compound & symmetry & system & theory & remark & result \\
\hline
trigonal TiSnPtSe$_{6}$ & P312 & - & r2SCAN & - & calculated minimum vertical band gap 0.560 eV \\
cubic RhPSe & P2$_{1}$3 & - & AM05 & - & median photon energy hν for optical transitions 3.081 eV \\
tetragonal hafnium diantimonide & P4/nmm & - & r2SCAN & - & calculated bandgap 0.00 eV \\
PbCdSn2Te4 & P2/m & neutral Sn vacancy (site 1 of 2), 32-atom cell & HSE06 & - & calculated energy of the lowest unoccupied state relative to the highest occupied state 0.000 eV \\
Ge5Si & P21/m & (100) surface, 13.8 Å film, hydrogen-capped & optB88-vdW & - & calculated minimum vertical band gap 1.051 eV \\
O1-NiO2 & P-3m1 & Cr substituting for Ni, 1 in 9 & r²SCAN+rVV10 & - & total magnetization of the cell 2 Bohr magnetons; largest atomic spin magnetic moment 1.739 Bohr magnetons \\
orthorhombic Pt$_{2}$Al & Pnma & $\mathrm{Ga_{Pt}}$ defect (site 1 of 2), 1-in-16 replacement & PBEsol & - & ΔE$_{sub}$ 0.24 eV \\
Mg2Ge3O8 & P63mc & Cu substituting for Mg (4-fold site), 1 in 4 & PBEsol+U & - & total magnetization of the cell 0.998 Bohr magnetons; largest atomic spin magnetic moment 0.571 Bohr magnetons \\
rock-salt tin selenide & Fm$\bar{3}$m & $\mathrm{Ru_{Sn}}$ defect, 1-in-16 replacement & r2SCAN & - & lattice parameter a 6.011 Å; average distance from the dopant site to its 6 nearest neighbors 2.647 Å; change in cell volume per atom -0.547 % \\
Cu2CdSiS4 & Pmn21 & Na substituting for Cd, 1 in 4 & r2SCAN & doubtful: the moment doesn't fit the electron count, so bands are partly filled on this k-mesh & total magnetization of the cell 0.623 Bohr magnetons; largest atomic spin magnetic moment 0.053 Bohr magnetons \\
Au2BrI & P42cm & sheet, 4 layers & HSE06+D3(BJ) & doubtful & electron affinity χ 2.70 eV \\
orthorhombic NaHgPO$_{4}$ & Cmcm & $\mathrm{As_{P}}$ defect, 1-in-4 replacement & r²SCAN+D3(BJ) & - & ΔE$_{sub}$ 4.05 eV \\